DFT results

formula & case & method & remark & result \\
\hline
Al0.75Sc0.25N (wurtzite), Si content 6.25% of cation sites, compensating cation vacancies 2.08% of cation sites & (0001) film, equibiaxial strain +2%, one SQS realization (Al32Sc12Si3N48), single polarization domain & DFT (PBEsol) & not checked against measurements & e33 piezoelectric coefficient 3.11 C m⁻²; e31 piezoelectric coefficient -0.54 C m⁻²; e15 piezoelectric coefficient -0.15 C m⁻²; clamped-film piezoelectric coefficient e31,f -2.71 C m⁻² \\
w-ZnO with 8.33% Se on the anion sublattice & monodomain state, Zn48O44Se4 cell at its equilibrium lattice parameters & DFT-LDA & not checked against measurements & e33 piezoelectric coefficient 1.29 C m⁻²; e31 piezoelectric coefficient -0.60 C m⁻²; e15 piezoelectric coefficient -0.49 C m⁻²; clamped-film piezoelectric coefficient e31,f -1.23 C m⁻² \\
Zn-Zr co-doped wurtzite AlN with 4.17% Zn and 4.17% Zr on the cation sites & zero pressure, one Al44Zn2Zr2N48 SQS, single-domain state & r2SCAN+rVV10 & not checked against measurements & e33 piezoelectric coefficient 1.65 C m⁻²; e31 piezoelectric coefficient -0.62 C m⁻²; e15 piezoelectric coefficient -0.33 C m⁻²; clamped-film piezoelectric coefficient e31,f -1.15 C m⁻² \\
Ba-substituted polar orthorhombic Hf0.5Zr0.5O2 with Ba on 6.25% of cation sites and 3.12% of the O sites vacant to compensate it & unstressed, one Hf15Zr15Ba2O62 special quasi-random structure, single-domain, long axis labelled 1, positive 3 along the polarization relative to the fluorite parent phase & DFT (PBEsol) & not checked against measurements & e33 piezoelectric coefficient -1.52 C m⁻²; e31 piezoelectric coefficient -1.49 C m⁻²; e32 piezoelectric coefficient -1.95 C m⁻²; e15 piezoelectric coefficient -0.32 C m⁻²; e24 piezoelectric coefficient 0.53 C m⁻² \\
polar orthorhombic (space group No. 29) HfO2 with Zr on 75% of cation sites, the dopants arranged to fill adjacent cation planes normal to c in turn & unstressed Zr24Hf8O64 supercell, single-domain, long axis labelled 1, positive 3 along the polarization relative to the fluorite parent phase & DFT (PBEsol) & not checked against measurements & e33 piezoelectric coefficient -1.49 C m⁻²; e31 piezoelectric coefficient -1.55 C m⁻²; e32 piezoelectric coefficient -1.68 C m⁻²; e15 piezoelectric coefficient -0.25 C m⁻²; e24 piezoelectric coefficient 0.76 C m⁻² \\
charge-compensated Y/Gd co-doped polar orthorhombic HfO2 (Pca2_1) with Y on 3.12% and Gd on 3.12% of cation sites and vacancies on 1.56% of O sites & unstressed, one Hf30YGdO63 special quasi-random structure, single-domain, long axis labelled 1, positive 3 along the polarization relative to the fluorite parent phase & DFT-LDA & not checked against measurements & e33 piezoelectric coefficient -1.45 C m⁻²; e31 piezoelectric coefficient -1.06 C m⁻²; e32 piezoelectric coefficient -1.35 C m⁻²; e15 piezoelectric coefficient -0.12 C m⁻²; e24 piezoelectric coefficient 0.67 C m⁻² \\
Zn-Ti co-doped wurtzite GaN with 16.7% Zn and 16.7% Ti on the cation sites & (0001) film, equibiaxial strain -2%, one SQS realization (Ga32Zn8Ti8N48), single polarization domain & r2SCAN+rVV10 & not checked against measurements & e33 piezoelectric coefficient 0.59 C m⁻²; e31 piezoelectric coefficient -0.59 C m⁻²; e15 piezoelectric coefficient -0.33 C m⁻²; clamped-film piezoelectric coefficient e31,f -0.79 C m⁻² \\
Ca-Ti co-doped wurtzite AlN with 12.5% Ca and 12.5% Ti on the cation sites & zero pressure, one Al36Ca6Ti6N48 SQS, single-domain state & r2SCAN meta-GGA & not checked against measurements & e33 piezoelectric coefficient 1.62 C m⁻²; e31 piezoelectric coefficient -0.51 C m⁻²; e15 piezoelectric coefficient -0.27 C m⁻²; clamped-film piezoelectric coefficient e31,f -1.19 C m⁻² \\